formula, case, theory, remark, activation barrier (from the adsorbed state) [eV], transition-state energy (relative to the separated reactants) [eV], reverse barrier (from the adsorbed products) [eV], "overall barrier (largest rise from any state to a later one, desorption included) [eV]"
Si(100)-(2×1) with H-Si-Si-H surface dimers, "reaction Si-H* + SiMe3(OMe) → Si-SiMe3* + MeOH (ligand exchange on a hydrogen-ended surface), surface cell area 1.18 nm²", HSE06-D3(BJ)//r2SCAN+rVV10, not checked against measurements, 1.85, 1.40, 1.28, 1.85
α-cristobalite SiO₂(101) with a surface NH₂ density of 4.9 nm⁻², "reaction N-H* + ZrCl4 → N-ZrCl3* + HCl (first ligand exchange), 1.63 nm² surface cell", r2SCAN+rVV10, "this method missed its lab check on barriers; the surface is metastable, as it has a lower form", 1.12, -0.59, 0.04, 1.40